Task: estimate the LDA result for Pb_Bi (site 1 of 3) in nevskite (BiSe) (1 out of 18) (remark: doubtful).
Answer: net magnetic moment of the simulation cell (spin only) 0.499 Bohr magnetons and max. atomic spin moment ms 0.069 Bohr magnetons

Q: What does PET-OMat-S (machine-learned potential) give for ZrCuSn2 [P4/nmm]?
A: The enthalpy of formation is -0.33 eV atom⁻¹.

Task: estimate the PBE result for the Ni2PAsS2(001) surface [P21] (slab thickness = 16.9 Å).
Answer: N(E) within ~0.2 eV of EF 0.509 states/eV per atom

Task: estimate the PBE+D3(BJ) result for a freestanding sheet of ordered PtS0.5Se1.5 [P2/m] (thickness 1 layer).
Answer: cleavage energy Ecl 0.65 J m-2

Task: estimate the revPBE result for neutral v_N in rock salt InN [Fm-3m] (32-atom simulation cell) (remark: doubtful).
Answer: N(E) within ~0.4 eV of EF 0.092 states/eV per atom

Task: estimate the PBE result for InAlO3 [P63/mmc].
Answer: calculated band gap 2.14 eV

Q: What does LDA give for the MnP-type CrP(001) surface [Pnma] (slab thickness = 11.8 Å) (remark: doubtful)?
A: The N(E) within ~0.2 eV of EF is 0.998 states/eV per atom.

Task: estimate the HSE06@PBE result for neutral v_O (site 2 of 4) in Sn2GeSiO8 [Cmm2] (24-atom simulation cell).
Answer: calculated maximum gap around the Fermi energy 3.337 eV and calculated energy separation between the highest filled and lowest empty states 3.337 eV

Q: What does PBE give for the hcp Ti(0001) surface (slab thickness = 6.9 Å)?
A: The N(E) within ~0.2 eV of EF is 2.206 states/eV per atom.

Q: What does RPBE give for a (100) film of NiSi (about 10 Å thick, with Ge for the outermost Si)?
A: The work function φ is 4.54 eV.

Task: estimate the r2SCAN result for SnNiAg2 [P4/nmm].
Answer: enthalpy of formation 0.02 eV atom⁻¹

Q: What does PBE give for the (110) surface of WMoSi4 [Cmme] (5.9 Å film)?
A: The work function φ is 4.83 eV.

Task: estimate the PET-OMAD-S (machine-learned potential) result for ordered Sc0.8In0.2N [I4/m].
Answer: Voigt–Reuss–Hill shear modulus 134.4 GPa, Young's modulus E in the Hill approximation 328.4 GPa, elastic stiffness coefficient c11 366.0 GPa, elastic stiffness coefficient c12 111.8 GPa, elastic stiffness coefficient c13 113.1 GPa and elastic stiffness coefficient c33 362.2 GPa

Q: What does HSEsol give for neutral Cu_i in GeSi2O6 [C2] (36-atom simulation cell)?
A: The calculated maximum gap around the Fermi energy is 1.885 eV, the calculated energy separation between the highest filled and lowest empty states is 1.874 eV, the net magnetic moment of the simulation cell (spin only) is 1 Bohr magnetons and the max. atomic spin moment ms is 0.250 Bohr magnetons.

Q: What does LAK give for Sn4S2TeSe5 [Pm] (remark: doubtful: it includes the strain energy of another functional's geometry)?
A: The enthalpy of formation is -0.29 eV atom⁻¹.

Task: estimate the PBEsol result for the epsilon-FeSi(001) surface [P213] (slab thickness = 8.8 Å) (remark: doubtful).
Answer: work function φ 4.65 eV

Task: estimate the PBE result for the Nb2SC(010) surface [Imm2] (slab thickness = 7.9 Å).
Answer: work function φ 4.41 eV

Task: estimate the r2SCAN result for neutral v_Ge (site 2 of 13) in Ge13Si [R3m] (42-atom host supercell, Ge-rich regime) (remark: doubtful).
Answer: E_form 2.77 eV

Task: estimate the PBEsol result for neutral v_S (site 1 of 6) in Zn2MgS3 [P3m1] (36-atom simulation cell).
Answer: average nearest-neighbor outward relaxation at the defect site -0.213 Å and largest host-atom relaxation distance 0.486 Å

Task: estimate the PBEsol result for millerite (NiS) [R3m].
Answer: lattice constant a 9.414 Å, cell parameter along the c axis 3.093 Å, crystallographic density Dx 5.713 g/cm3, avg. NN distance rNN 2.212 Å and smallest interatomic separation 2.212 Å
In the lab, it shows a = 9.619, c = 3.15 Å (millerite) and a density of 5.41 g/cm³ (millerite).

Task: estimate the r2SCAN+D3(BJ) result for a sheet of Sn2PtSSe5 [Cm] (1 layer).
Answer: avg. NN distance rNN 2.504 Å, thickness t measured between outermost atomic centres 3.012 Å, lattice constant a 6.476 Å and unit-cell parameter b 11.23 Å

Task: estimate the RPBE result for ordered Sn0.5Ge0.25Si0.25 [P3m1].
Answer: N(E) within ~0.4 eV of EF 0.129 states/eV per atom

Q: What does HSE03 give for HZn2PO5 [P-1]?
A: The calculated maximum gap around the Fermi energy is 5.112 eV and the calculated energy separation between the highest filled and lowest empty states is 5.112 eV.

Task: estimate the optB88-vdW result for the Mo2W(001) surface [Fmmm] (slab thickness = 6.7 Å).
Answer: work function φ 4.91 eV